Formula; Symmetry; Case; Functional; net spin moment [μB/atom]
Co2Cu5Al; R-3m; +0.75% uniaxial strain along [0001]; DFT-PBEsol; 0.4
CdMnGe; P4/nmm, #129; -; HSEsol; 0.0